formula & functional & remark & log10 of the pseudo-first-order rate coefficient (s⁻¹) at 200 °C under 100 Pa of the co-reactant & log10 of the pseudo-first-order rate coefficient (s⁻¹) at 300 °C under 100 Pa of the co-reactant & log10 of the pseudo-first-order rate coefficient (s⁻¹) at 400 °C under 100 Pa of the co-reactant \\
\hline
gas-phase reaction MoCpEt(CO)3 + NH3 → MoEt(NH2)(CO)3 + CpH & transition-state theory on PBE0-D3(BJ) & not checked against measurements; the saddle lies below the separated products; the barrier from the reactants' complex may be much higher & -17.1 & -13.7 & -11.2 \\